DFT results

We ran r2SCAN+rVV10 on MnIn2Se2S2 (space group C2) and found that its hole effective mass along the b axis is 1.2 m_e, its effective hole mass along a direction tilted 9° from the c axis is 1.6 m_e and its hole effective mass at 9 degrees from the direction perpendicular to the bc plane is 3.7 m_e. We ran r2SCAN on Ra2LaRuO6 (space group Fm-3m) and found that its formation enthalpy is -2.61 eV/atom. When HfTiZn2 (space group P4/mmm) is calculated with r2SCAN, the EFG asymmetry parameter η at the Zn site is 0.00, the unsigned quadrupole coupling constant (QCC) of Zn is 0.813 MHz and the highest Zn NQR frequency is 0.244 MHz. We ran r2SCAN on Ba2Mg4Zn3In (space group P-4m2) and found that its number of electrons in occupied 5p states per Ba atom is 6.0, its barium 5p band centre (filled states only, Fermi level at zero) is -13.83 eV, its number of electrons in occupied 3d states per Zn atom is 10, its zinc 3d band centre (filled states only, Fermi level at zero) is -7.25 eV, its number of electrons in occupied 5s states per In atom is 1.7 and its indium 5s band centre (filled states only, Fermi level at zero) is -5.29 eV.